DFT results

Crystal & Space group & Method & Result \\
\hline
HoRh4B4 & P42/nmc & DFT-r2SCAN & logarithmic mean energy of the phonons that couple in r2SCAN 17.7 meV; London penetration depth without defects in r2SCAN 74 nm; coherence length without defects in r2SCAN 16 nm; spread of the superconducting gap over the Fermi surface in r2SCAN 35 %; product of λ and the phonons' mean square energy in r2SCAN 860 meV²; thermodynamic critical field at 0 K 205 mT \\
AgHg$_{2}$AlTe$_{4}$ & Pc, monoclinic & r2SCAN+rVV10 & net moment 0.00 μB/atom \\